Within BEEF-vdW on rescaled rev-vdW-DF2 geometries, a substitutional nitrogen impurity on a host site 2.2 Å below the stepped (211) face of rhodium (N displaced from the lattice site after relaxation) (remark: the same calculation in rev-vdW-DF2 missed its lab check on pure metals; metastable, as a structure with a displaced host atom lies lower) is found to have a substitution energy of N for Rh (N referenced to gas-phase NH3 minus 3/2 H2, Rh to solid Rh) of 1.96 eV and a segregation energy E_seg with respect to the same type of site at a depth of 4.5 Å (negative if this site is favoured) of -1.61 eV. Ge in place of one Si atom 2.7 Å below the Si-terminated hexagonal MoSi2(10-11) surface was studied in RPBE on rescaled rev-vdW-DF2 geometries (remark: the same calculation in rev-vdW-DF2 missed its lab check on pure metals), where its formation energy of substitutional Ge on the Si site (referenced to the elemental solids) equals 0.69 eV and its segregation energy E_seg with respect to the same type of site at a depth of 4.5 Å (negative if this site is favoured) equals -0.03 eV. Within RPBE on rescaled rev-vdW-DF2 geometries, a substitutional aluminum impurity on a host site 4.0 Å below the stepped (321) face of molybdenum (remark: the same calculation in rev-vdW-DF2 missed its lab check on pure metals) is found to have a formation energy of substitutional Al on the Mo site (referenced to the elemental solids) of -0.50 eV. the NiSi(111) slab with one Ge atom substituted at the Si site 2.5 Å below its Ni/Si-terminated surface (indices refer to a cell with b < a < c) was studied in rev-vdW-DF2 (remark: this method missed its lab check on pure metals), where its formation energy of substitutional Ge on the Si site (referenced to the elemental solids) equals 0.50 eV and its segregation energy E_seg with respect to the same type of site at a depth of 4.9 Å (negative if this site is favoured) equals 0.04 eV. Within rev-vdW-DF2, C_Ti defect at a depth of 4.2 Å in Si-terminated C49-TiSi2(021) (axes a < c < b, C relaxes off the site) (remark: this method missed its lab check on pure metals; the real surface would probably be partly covered by its own adatoms) is found to have a C-on-Ti formation energy E_form (chemical potentials: gas-phase CH4 − 2 H2 for C, elemental solid for Ti) of 5.37 eV and a segregation energy E_seg with respect to the same type of site at a depth of 4.5 Å (negative if this site is favoured) of -0.14 eV. Within rev-vdW-DF2, Co-substituted Ir(100) (one host atom replaced in the top layer) (remark: this method missed its lab check on pure metals; the real surface reconstructs, unlike this one) is found to have a formation energy of substitutional Co with respect to elemental solid Ir and ferromagnetic bulk Co of 0.05 eV and a segregation energy E_seg with respect to the same type of site at a depth of 3.8 Å (negative if this site is favoured) of -0.15 eV. P in place of one Pt atom 4.6 Å below the Pt(111) surface was studied in r²SCAN+rVV10 on rescaled rev-vdW-DF2 geometries (remark: the same calculation in rev-vdW-DF2 missed its lab check on pure metals), where its substitution energy of P for Pt (P referenced to gas-phase PH3 minus 3/2 H2, Pt to solid Pt) equals -0.29 eV. Within BEEF-vdW on rescaled rev-vdW-DF2 geometries, substitutional W at the Nb site 3.3 Å below the Si-terminated NbSi2(10-12) surface (remark: the same calculation in rev-vdW-DF2 missed its lab check on pure metals) is found to have a formation energy of substitutional W on the Nb site (referenced to the elemental solids) of 0.69 eV and a segregation energy E_seg with respect to the same type of site at a depth of 4.1 Å (negative if this site is favoured) of -0.02 eV. C in place of one Ru atom 0.8 Å below the stepped Ru(10-15) surface (C relaxes off the site) was studied in r²SCAN+rVV10 on rescaled rev-vdW-DF2 geometries (remark: the same calculation in rev-vdW-DF2 missed its lab check on pure metals), where its C-on-Ru formation energy E_form (chemical potentials: gas-phase CH4 − 2 H2 for C, elemental solid for Ru) equals 3.45 eV and its segregation energy E_seg with respect to the same type of site at a depth of 3.9 Å (negative if this site is favoured) equals -1.05 eV. the CoSi(100) slab with one I atom substituted at the Si site 4.4 Å below its Co/Si-terminated surface was studied in rev-vdW-DF2 (remark: this method missed its lab check on pure metals; the clean slab may be magnetic), where its reaction energy for substituting I for Si, consuming HI(g) and yielding ½ H2(g) and Si(s) equals 5.24 eV.